Formula, Space group, Method, Remark, Computed absorption threshold measured from the band-gap energy [eV], "E_onset (direct absorption, α = 10/μm) [eV]", α at 589 nm (direct transitions only) [per μm], Limiting efficiency of a 0.5-micrometre-thick solar cell based on the direct absorption spectrum [%]
Tl3CePm2S6, "C2/m, no. 12", r2SCAN+rVV10 shifted to the HSE06 gap, 4f levels left out, 0.46, 4.99, 0.00, 3.7